r2SCAN+rVV10 predicts that a surface Mo atom (bonded to O and 10 Mo, and to C of the adsorbate; 1.1 Å below the adsorbate-free surface's top heavy atom; one of 2 alike) beside reacted GaMe3 (split into C2H6Ga (on O) and CH3 (on Mo)) on (110) surface of molybdenum with a 2×1 superstructure of oxygen in threefold hollows at half-monolayer coverage (surface coverage 0.89 nm⁻²) (remark: other products may be lower) has an internuclear distance of the molybdenum-oxygen bond of 2.08 angstrom, a smallest bond length d(Mo–Mo) of 2.61 angstrom, a longest Mo–Mo bond length of 3.21 angstrom and a Mo–C bond length to the adsorbate of 2.28 angstrom.